Computed values

CdZn4S4Te in R3m by MACE-MPA-0 (machine-learned potential) -> shear modulus (Hill average) 21.79 GPa, Young's modulus (Hill average) 57.62 GPa, elastic constant C11 81.09 GPa, elastic constant C12 39.89 GPa, elastic constant C13 33.61 GPa, elastic constant C33 112.3 GPa
LaSi₂NbO₈ in I-4m2 by PBEsol -> shear modulus (Hill average) 66.75 GPa, Young's modulus (Hill average) 178.5 GPa, elastic constant C11 330.6 GPa, elastic constant C12 51.08 GPa, elastic constant C13 122.5 GPa
beta-AlGaO₃ in C2/m by PET-OMAD-S (machine-learned potential) -> shear modulus (Hill average) 84.52 GPa, Young's modulus (Hill average) 217.9 GPa, energy of mixing from Ga2O3 and Al2O3 in the C2/m structure 24.49 meV/atom
ordered AlSb₀.₅As₀.₅ in Pmn2₁ by PET-OMat-S (machine-learned potential) -> shear modulus (Hill average) 33.76 GPa, Young's modulus (Hill average) 84.56 GPa, highest zone-centre vibration of the computed cell 354.2 cm⁻¹
ordered Cd₀.₅Zn₀.₅SnO₃ in R3 by SevenNet-0 (machine-learned potential) -> shear modulus (Hill average) 34.05 GPa, Young's modulus (Hill average) 94.07 GPa, elastic constant C11 239.3 GPa, elastic constant C12 129.5 GPa, elastic constant C13 84.78 GPa, elastic constant C33 158.6 GPa
Mo₄FeCoB₄ in P4/m by PET-OMat-S (machine-learned potential) -> shear modulus (Hill average) 138.6 GPa, Young's modulus (Hill average) 356.2 GPa, elastic constant C11 411.2 GPa, elastic constant C12 156.3 GPa, elastic constant C13 244.7 GPa, elastic constant C33 383.6 GPa
Ni₃Bi₄ in C2/m by MACE-MPA-0 (machine-learned potential) -> shear modulus (Hill average) 22.88 GPa, Young's modulus (Hill average) 62.42 GPa, Poisson's ratio (Hill average) 0.364, longitudinal speed of sound in a polycrystal 3.095 km/s, transverse speed of sound in a polycrystal 1.433 km/s, elastic Debye temperature 172.7 K
AgCu₂Al₃ in P2/m by PET-OMAD-S (machine-learned potential) -> shear modulus (Hill average) 45.76 GPa, Young's modulus (Hill average) 121.1 GPa, Poisson's ratio (Hill average) 0.323, longitudinal speed of sound in a polycrystal 5.327 km/s, transverse speed of sound in a polycrystal 2.722 km/s, elastic Debye temperature 375.3 K
ordered Sn₀.₅Ge₀.₅Te₀.₂₅Se₀.₇₅ in Cm by MACE-MPA-0 (machine-learned potential) -> shear modulus (Hill average) 13.05 GPa, Young's modulus (Hill average) 33.46 GPa, highest zone-centre vibration of the computed cell 173.1 cm⁻¹, Poisson's ratio (Hill average) 0.282, longitudinal speed of sound in a polycrystal 2.750 km/s, transverse speed of sound in a polycrystal 1.516 km/s
ordered MnS₀.₅Te₀.₅ in R3m by PET-OMat-S (machine-learned potential) -> shear modulus (Hill average) 6.47 GPa, Young's modulus (Hill average) 17.95 GPa, elastic constant C11 37.80 GPa, elastic constant C12 17.74 GPa, elastic constant C13 20.03 GPa, elastic constant C33 50.06 GPa
Au2Pb in I41/amd by PBEsol -> shear modulus (Hill average) 23.84 GPa, Young's modulus (Hill average) 66.54 GPa, elastic constant C11 138.2 GPa, elastic constant C12 84.81 GPa, elastic constant C13 95.48 GPa, elastic constant C33 129.7 GPa
CsRbHfF₆ in P3m1 by PBE -> shear modulus (Hill average) 8.73 GPa, Young's modulus (Hill average) 22.91 GPa, highest zone-centre vibration of the computed cell 565.8 cm⁻¹, energy of mixing from Cs2HfF6 and Rb2HfF6 in the P-3m1 structure 4.207 meV/atom, Poisson's ratio (Hill average) 0.311, longitudinal speed of sound in a polycrystal 2.581 km/s